First-principles data

| Formula | System | Theory | Remark | Relative stacking energy (reference: AbA Ba) [meV per unit cell] | van der Waals gap (distance between facing atomic planes) [Å] |
|---|---|---|---|---|---|
| BP on WSSe (S-W-Se from the bottom) in AbA Ac stacking | stacking listed bottom to top, anions in uppercase, layers strained to a common in-plane lattice constant | optB86b-vdW | not checked against measurements; sensitive to the choice of valence shells | 28.18 | 3.777 |